* InBP2 (space group P3m1), neutral In-on-B antisite, 36-atom cell: r²SCAN mean outward shift of the defect site's first shell of neighbours 0.386 Å, largest shift of a host atom 0.450 Å
* ZnCl2 (space group Pna21), (010) surface, 15.6 Å film: PBEsol electron affinity 4.0 eV
* Mg$_{4}$SnGeSi$_{2}$N$_{8}$ (space group P1): PBEsol density 4.049 g/cm³, mean distance to the nearest neighbour 1.869 Å, lattice constant a 5.157 Å, lattice constant b 5.474 Å, lattice constant c 6.637 Å, mean distance from Ge to its 4 nearest neighbours 1.860 Å
* CoCu$_{2}$(001) surface (space group I4/mmm), 22.0 Å film: LDA work function 5.0 eV
* Ti$_{2}$SnN$_{3}$Br(110) surface (space group P4/mmm), 4.3 Å film: PBE electron affinity 4.6 eV
* MoSeTe (space group P6$_{3}$mc), atomically thin sheet, 1 layer: HSEsol (remark: doubtful) electron affinity 4.1 eV
* Ti$_{3}$AlN$_{4}$ (space group P3m1), neutral interstitial Li atom, 32-atom cell, from the pure elements: PBEsol formation energy 1.2 eV
* tin disulfide, neutral S monovacancy in a sheet, 36-atom cell: HSE06 ionization energy 6.2 eV